{"compound": "Ir1 La1 Ni1 P1 Sn1", "space_group": "P4/nmm, no. 129", "method": "r²SCAN", "Im ε_inter at ħω = 3 eV": 14, "Im ε_inter at ħω = 5 eV": 9.1}
{"compound": "Au6 In1 Y1", "space_group": "C2/m, no. 12", "method": "r²SCAN", "Im ε_inter at ħω = 3 eV": 7.9, "Im ε_inter at ħω = 5 eV": 5.6}
{"compound": "Ag1 Ga2 In1 La1", "space_group": "I-4m2, no. 119", "method": "r²SCAN", "Im ε_inter at ħω = 0.5 eV": 31, "Im ε_inter at ħω = 0.75 eV": 32, "Im ε_inter at ħω = 1 eV": 35, "Im ε_inter at ħω = 1.25 eV": 33, "Im ε_inter at ħω = 1.5 eV": 23, "Im ε_inter at ħω = 2 eV": 23}
{"compound": "Cu5 Ga2 Zn2", "space_group": "C2/m, no. 12", "method": "r²SCAN", "Im ε_inter at ħω = 0.5 eV": 90, "Im ε_inter at ħω = 0.75 eV": 64, "Im ε_inter at ħω = 1 eV": 38, "Im ε_inter at ħω = 1.25 eV": 24, "Im ε_inter at ħω = 1.5 eV": 17, "Im ε_inter at ħω = 2 eV": 10}
{"compound": "O13 Ta6", "space_group": "C2/m, no. 12", "method": "r²SCAN", "Im ε_inter at ħω = 3 eV": 2.1, "Im ε_inter at ħω = 5 eV": 2.1}
{"compound": "Mo15 Se19", "space_group": "R-3c, no. 167", "method": "r²SCAN", "Im ε_inter at ħω = 0.5 eV": 26, "Im ε_inter at ħω = 0.75 eV": 16, "Im ε_inter at ħω = 1 eV": 8.1, "Im ε_inter at ħω = 1.25 eV": 5.5, "Im ε_inter at ħω = 1.5 eV": 6.0, "Im ε_inter at ħω = 2 eV": 8.6}
{"compound": "D024 ThPd3", "method": "r²SCAN", "Im ε_inter at ħω = 0.5 eV": 12, "Im ε_inter at ħω = 0.75 eV": 13, "Im ε_inter at ħω = 1 eV": 10, "Im ε_inter at ħω = 1.25 eV": 9.8, "Im ε_inter at ħω = 1.5 eV": 13, "Im ε_inter at ħω = 2 eV": 17}
{"compound": "quadruple perovskite AgCu3V4O12", "method": "r²SCAN", "Im ε_inter at ħω = 0.5 eV": 27, "Im ε_inter at ħω = 0.75 eV": 12, "Im ε_inter at ħω = 1 eV": 10, "Im ε_inter at ħω = 1.25 eV": 6.6, "Im ε_inter at ħω = 1.5 eV": 7.0, "Im ε_inter at ħω = 2 eV": 8.5}
{"compound": "Mo2 Nb3 Ta2", "space_group": "R-3m, no. 166", "method": "r²SCAN", "Im ε_inter at ħω = 0.5 eV": 87, "Im ε_inter at ħω = 0.75 eV": 59, "Im ε_inter at ħω = 1 eV": 32, "Im ε_inter at ħω = 1.25 eV": 25, "Im ε_inter at ħω = 1.5 eV": 23, "Im ε_inter at ħω = 2 eV": 24}
{"compound": "Ba2SrSi6", "space_group": "P6/mmm", "method": "r²SCAN", "Im ε_inter at ħω = 3 eV": 10, "Im ε_inter at ħω = 5 eV": 7.4}
{"compound": "TaAu5", "space_group": "P4/mmm", "method": "r²SCAN", "Im ε_inter at ħω = 0.5 eV": 71, "Im ε_inter at ħω = 0.75 eV": 63, "Im ε_inter at ħω = 1 eV": 45, "Im ε_inter at ħω = 1.25 eV": 31, "Im ε_inter at ħω = 1.5 eV": 24, "Im ε_inter at ħω = 2 eV": 11}
{"compound": "ScNiCuGa", "space_group": "F-43m", "method": "r²SCAN", "Im ε_inter at ħω = 0.5 eV": 64, "Im ε_inter at ħω = 0.75 eV": 34, "Im ε_inter at ħω = 1 eV": 19, "Im ε_inter at ħω = 1.25 eV": 33, "Im ε_inter at ħω = 1.5 eV": 21, "Im ε_inter at ħω = 2 eV": 15}